Calculated properties

ωB97M-V//ωB97X-D3(BJ) run on the gas-phase dissociation AlH(NEtMe) → AlH + NEtMe (remark: not checked against measurements) finished: BDE at 0 K = 2.26 eV